Calculated properties

Compound	Case	Theory	Remark	Thermochemical threshold energy at 0 K [eV]
the gas-phase ion-pair formation e⁻ + MoFCl2 → MoFCl⁺ + Cl⁻ + e⁻	-	CCSD(T)//ωB97X-D3(BJ)	not checked against measurements	9.21
gas-phase dissociative electron attachment e⁻ + SnMe(NH2)3 → Sn(NH2)3⁻ + CH3	-	r²SCAN-D4//ωB97X-D3(BJ)	not checked against measurements	0.57
the gas-phase dissociative electron attachment e⁻ + WSCl → WCl + S⁻	-	PBE0-D3(BJ)//ωB97X-D3(BJ)	not checked against measurements	3.40
the gas-phase ion-pair formation e⁻ + Zn(allyl) → Zn⁺ + allyl⁻ + e⁻	-	PBE0-D3(BJ)//ωB97X-D3(BJ)	not checked against measurements	9.00
the gas-phase dissociative electron attachment e⁻ + (SiMeCl2)2 → CH3SiCl2SiCl2 + CH3⁻	parent molecule: 1,1,2,2-tetrachloro-1,2-dimethyldisilane	B2GP-PLYP-D3(BJ)//ωB97X-D3(BJ)	not checked against measurements	3.79
dissociative attachment (e + OH → O⁻ + H, gas phase)	-	PBE0-D3(BJ)//ωB97X-D3(BJ)	not checked against measurements	2.95
the gas-phase dissociative ionization e⁻ + Ru(CO)2(PH3) → Ru(CO)(PH3)⁺ + CO + 2 e⁻	-	ωB97M-V//ωB97X-D3(BJ)	not checked against measurements; unsure, as CCSD(T) disagrees	8.14
gas-phase ion-pair formation e⁻ + CoEt(CO)3 → CoEt(CO)2⁻ (rearranged) + CO⁺ + e⁻	-	B2GP-PLYP-D3(BJ)//ωB97X-D3(BJ)	not checked against measurements; the double hybrid and the other functionals disagree	16.15
gas-phase dissociative electron attachment e⁻ + ZnEt(SH) → Zn(SH) + C2H5⁻	-	ωB97M-V//ωB97X-D3(BJ)	not checked against measurements	3.12
the gas-phase ion-pair formation e⁻ + CuCl(PH3) → CuCl⁻ + PH3⁺ + e⁻	-	PBE0-D3(BJ)//ωB97X-D3(BJ)	not checked against measurements	10.10
gas-phase negative ion formation via e⁻ + CoFCl → CoF⁻ + Cl	-	ωB97M-V//ωB97X-D3(BJ)	not checked against measurements	2.84
the gas-phase dissociative electron attachment e⁻ + ZnFBr → ZnF + Br⁻	-	CCSD(T)//ωB97X-D3(BJ)	not checked against measurements	0.66